Computed values

Crystal; Space group; Functional; Result
(112)-oriented Ba2PdGaO2 surface; P4/nmm, no. 129; DFT (r2SCAN); specific surface energy 0.69 J m⁻²
HfTiBC; Cmcm, no. 63; DFT (r2SCAN); formation enthalpy -0.98 eV per atom
(310)-oriented HoErReB6 surface; Pbam, no. 55; r²SCAN+rVV10; vacuum work function 4.02 eV
HfTiSiSe2; P4/nmm, no. 129; DFT (r2SCAN); cell volume per atom 18.9 A^3/atom